RhIr3O8 in Cmmm, neutral Rh-on-Ir antisite (site 2 of 2), 24-atom cell, from the pure elements by GGA-PBEsol (remark: doubtful: it includes the strain energy of another functional's geometry) → ΔEf -0.3 eV
Sc3AlN4 in I4/mmm, neutral N vacancy (next to 1 Al and 5 Sc), 32-atom cell, from the pure elements by r²SCAN → ΔEf 4.2 eV
Ge3SiO8 in C2, neutral Ge vacancy (site 2 of 2), 24-atom cell, from the pure elements by PBE+D3(BJ) (remark: doubtful: it includes the strain energy of another functional's geometry) → ΔEf 8.4 eV
ordered MoSe₀.₅Te₁.₅ in #156, neutral Mo(Te) defect (site 3 of 3), 24-atom cell, from the pure elements by MACE-MPA-0 (machine-learned potential) (remark: doubtful: it includes the strain energy of another functional's geometry) → ΔEf 3.1 eV
CdBe₄S₃Se₂ in #8, neutral Oᵢ defect, 30-atom cell, from the pure elements by GGA-PBEsol → ΔEf -1.0 eV
ordered Si₀.₅Ge₀.₅ in #4, neutral Hᵢ defect, 32-atom cell, Ge-rich by GGA-PBEsol (remark: doubtful: it includes the strain energy of another functional's geometry) → ΔEf 1.4 eV
ordered MoS₁.₅Se₀.₅ in #31, neutral v(Mo) defect (next to 3 S and 3 Se), 24-atom cell, from the pure elements by rVV10 (remark: doubtful: it includes the strain energy of another functional's geometry) → ΔEf 5.0 eV
BiSbTe₃, neutral Te(Sb) defect in a sheet, 20-atom cell, from the pure elements by GGA-PBEsol → ΔEf 1.0 eV